First-principles data

[DFT-r2SCAN] BaAl2 [P6/mmm]: atomic volume = 31.6 Å3/atom
[DFT-r2SCAN] rhombohedral TmBiS₃ [R-3, rhombohedral]: atomic volume = 25.8 Å3/atom
[r2SCAN+rVV10] orthorhombic Na₃YIBr₅ [Fdd2, orthorhombic]: atomic volume = 31.7 Å3/atom
[DFT-r2SCAN] cubic ErNi₂Sn [Fm-3m, cubic]: atomic volume = 16.3 Å3/atom
[DFT-r2SCAN] Sr2PdAg [Amm2]: atomic volume = 29.3 Å3/atom
[r2SCAN+rVV10] rhombohedral Zn₂P₂Se₃S₃ [R-3, rhombohedral]: atomic volume = 21.2 Å3/atom
[DFT (LDA)] Mg2RhAu [P4/mmm]: atomic volume = 15.2 Å3/atom
[r2SCAN+rVV10] orthorhombic Gd₂TeS₂ [Immm, orthorhombic]: atomic volume = 30.9 Å3/atom